Calculations on the jump of one solute Ga atom into a neighboring Ru vacancy in Ru (P63/mmc) (2.64 Å jump with fractional vector 0.33, 0.67, 0.5) with GGA-PBEsol (remark: not checked against measurements) yield a migration barrier of 0.75 eV.